First-principles data

[r²SCAN] Rh2CoFe5 (I4/mmm, #139): absorption of a small sphere in water (400 to 700 nm) = 11 μm²/μm³, absorption of a small sphere in water (700 to 1350 nm) = 4.9 μm²/μm³
[r²SCAN] PtRh4B2 (Ima2, #46): absorption of a small sphere in water (400 to 700 nm) = 16 μm²/μm³, absorption of a small sphere in water (700 to 1350 nm) = 3.4 μm²/μm³
[r²SCAN] HoAuPb (F-43m): absorption of a small sphere in water (400 to 700 nm) = 12 μm²/μm³, absorption of a small sphere in water (700 to 1350 nm) = 2.0 μm²/μm³
[r²SCAN] LiScPtAl (F-43m): absorption of a small sphere in water (400 to 700 nm) = 8.8 μm²/μm³, absorption of a small sphere in water (700 to 1350 nm) = 12 μm²/μm³
[r²SCAN] CuPdScSi2 (I-4m2, #119): absorption of a small sphere in water (400 to 700 nm) = 18 μm²/μm³, absorption of a small sphere in water (700 to 1350 nm) = 7.1 μm²/μm³
[r²SCAN] AgCuPt2 (R-3m, #166): absorption of a small sphere in water (400 to 700 nm) = 19 μm²/μm³, absorption of a small sphere in water (700 to 1350 nm) = 3.6 μm²/μm³
[r²SCAN] MgPdIn (I4mm): absorption of a small sphere in water (400 to 700 nm) = 17 μm²/μm³, absorption of a small sphere in water (700 to 1350 nm) = 5.4 μm²/μm³
[r²SCAN] AlGaSc (Pnma, #62): absorption of a small sphere in water (400 to 700 nm) = 12 μm²/μm³, absorption of a small sphere in water (700 to 1350 nm) = 5.0 μm²/μm³